DFT results

When a wurtzite Al0.67Sc0.33N(0001) capacitor with short-circuited Mo(110) electrodes (8 cation planes thick, ordered alloy with zigzag chains of the rarer cation, bcc Mo strained to fit the film, single domain, with Ga in place of all the outermost cations at its top interface, polarized toward the top interface) is calculated with RPBE on r²SCAN+rVV10 geometries (remark: the same calculation in HSE06 missed its lab check), the n-type SBH (polarization away from the interface) is 0.81 eV, the φ_Bn at the interface where P points from the film into the electrode is 1.81 eV, the φ_Bp at the interface where P points from the electrode into the film is 2.19 eV and the φ_Bp at the interface where P points from the film into the electrode is 1.18 eV.
We ran RPBE on r²SCAN+rVV10 geometries on a shorted capacitor of polar (Pca21) Hf0.5Zr0.5O2 (001) between Mo(110) electrodes (8 cation planes thick, ordered alloy, bcc Mo strained to fit the film, abrupt single-domain model, polarization counted from cubic fluorite, with Nb in place of the metal of the electrode's first plane at its top interface, polarized toward the top interface) (remark: the same calculation in HSE06 missed its lab check) and found that its n-type SBH (polarization away from the interface) is 1.39 eV, its φ_Bn at the interface where P points from the film into the electrode is 1.06 eV, its φ_Bp at the interface where P points from the electrode into the film is 2.77 eV and its φ_Bp at the interface where P points from the film into the electrode is 3.11 eV.
When a shorted capacitor of polar (Pca21) Hf0.5Zr0.5O2 (001) between RuAl(110) electrodes (8 cation planes thick, ordered alloy, CsCl-type RuAl strained to fit the film, abrupt single-domain model, polarization counted from cubic fluorite, with 1/2 O removed and 1/2 F added for each outermost cation at its top interface, polarized away from the top interface) is calculated with PBEsol on r²SCAN+rVV10 geometries (remark: the same calculation in HSE06 missed its lab check), the n-type SBH (polarization away from the interface) is 1.29 eV, the φ_Bn at the interface where P points from the film into the electrode is 1.45 eV, the φ_Bp at the interface where P points from the electrode into the film is 2.76 eV and the φ_Bp at the interface where P points from the film into the electrode is 2.59 eV.
We ran LDA on r²SCAN+rVV10 geometries on a shorted capacitor of polar (Pca21) Hf0.5Zr0.5O2 (001) between W(110) electrodes (8 cation planes thick, ordered alloy, bcc W strained to fit the film, abrupt single-domain model, polarization counted from cubic fluorite, with Pt in place of the metal of the electrode's first plane at its top interface, polarized away from the top interface) (remark: the same calculation in HSE06 missed its lab check; an electrode reconstructed) and found that its n-type SBH (polarization away from the interface) is 1.92 eV, its φ_Bn at the interface where P points from the film into the electrode is 1.72 eV, its φ_Bp at the interface where P points from the electrode into the film is 2.05 eV and its φ_Bp at the interface where P points from the film into the electrode is 2.26 eV.
We ran spin-polarized r²SCAN+rVV10 on geometries relaxed without spin on a polar Pca2_1 Hf0.5Zr0.5O2(001) slab between the Ti faces of two TiN(111) electrodes shorted together (d = 10 cation planes, ordered cation sublattice, B1-phase TiN strained to be commensurate with the film, one domain, abrupt junctions, P referred to the cubic fluorite parent phase) (remark: the same calculation in HSE06 missed its lab check; the film became distorted at an interface) and found that its φ_Bn at the interface where P points from the film into the electrode is 0.41 eV.